First-principles data

EI fragmentation C(OH)2 + e⁻ → [OH]⁺ + C(OH) + 2e⁻ (gas phase)
functional: r²SCAN-D4//ωB97X-D3(BJ)
remark: not checked against measurements
thermodynamic energy threshold E_thr at 0 K: 17.51 eV

dissociative electron capture by gaseous C2H5 to form the CH3⁻ anion and neutral CH2, parent molecule: ethyl radical
functional: PBE0-D3(BJ)//ωB97X-D3(BJ)
remark: not checked against measurements
thermodynamic energy threshold E_thr at 0 K: 4.33 eV

gas-phase ion-pair formation e⁻ + VO(OMe)3 → V(OMe)3⁺ + O⁻ + e⁻
functional: PBE0-D3(BJ)//ωB97X-D3(BJ)
remark: not checked against measurements
thermodynamic energy threshold E_thr at 0 K: 11.12 eV

dissociative electron ionisation of an isolated Zr(O)H molecule into ZrH⁺, atomic oxygen and 2 outgoing electrons
functional: CCSD(T)//ωB97X-D3(BJ)
remark: not checked against measurements; a large triples correction
thermodynamic energy threshold E_thr at 0 K: 14.73 eV

the gas-phase dissociative electron attachment e⁻ + Ir(NH2)2 → Ir(NH2)⁻ + NH2
functional: r²SCAN-D4//ωB97X-D3(BJ)
remark: not checked against measurements
thermodynamic energy threshold E_thr at 0 K: 2.72 eV

gas-phase dissociative ionization e⁻ + Hdmpd → (CH3)2CCHCCH2⁺ + CH3 + 2 e⁻, parent molecule: 2,4-dimethyl-1,3-pentadiene
functional: CCSD(T)//ωB97X-D3(BJ)
thermodynamic energy threshold E_thr at 0 K: 10.41 eV

gas-phase dissociative electron attachment e⁻ + AlMe(vinyl) → Al(vinyl) + CH3⁻
functional: ωB97M-V//ωB97X-D3(BJ)
remark: not checked against measurements
thermodynamic energy threshold E_thr at 0 K: 1.69 eV

the gas-phase ion-pair formation e⁻ + Ru(EtCp)Me(CO) → Ru(EtCp)Me⁻ + CO⁺ + e⁻
functional: PBE0-D3(BJ)//ωB97X-D3(BJ)
remark: not checked against measurements; a ground state's spin is unsure
thermodynamic energy threshold E_thr at 0 K: 15.72 eV

Br⁻ + GaFBr⁺ ion-pair channel of gas-phase GaFBr2 under electron impact
functional: B2GP-PLYP-D3(BJ)//ωB97X-D3(BJ)
remark: not checked against measurements
thermodynamic energy threshold E_thr at 0 K: 8.68 eV

the gas-phase dissociative ionization e⁻ + Ni(CO)(N2) → Ni(CO) + N2⁺ + 2 e⁻
functional: CCSD(T)//ωB97X-D3(BJ)
remark: not checked against measurements; some of this molecule's thresholds have a large triples correction
thermodynamic energy threshold E_thr at 0 K: 16.71 eV

the gas-phase dissociative electron attachment e⁻ + ZrCpBr2 → ZrCpBr⁻ + Br
functional: r²SCAN-D4//ωB97X-D3(BJ)
remark: not checked against measurements; a ground state's spin is unsure
thermodynamic energy threshold E_thr at 0 K: 3.51 eV

gas-phase ion-pair formation e⁻ + SnH2(NMe2) → SnH(NMe2)⁺ + H⁻ + e⁻
functional: CCSD(T)//ωB97X-D3(BJ)
remark: not checked against measurements
thermodynamic energy threshold E_thr at 0 K: 8.56 eV